Computed values

PBEsol gives PdPt3Sn8 (Pm-3m) a bulk elastic modulus of 105 GPa.
r2SCAN+rVV10 predicts that Re at the Mn position (ReMn) in a sheet of MgMn2O8 (1-in-6 replacement) (remark: doubtful) has an ionization potential of 8.8 eV.
HSE12 gives a freestanding sheet of Sb6SeTe8 an ionization potential of 5.4 eV.
BEEF-vdW gives a (110) film of Hf2Au3Cu (about 7 Å thick, with Hg for the outermost Au) a calculated E_g of 0.0 eV.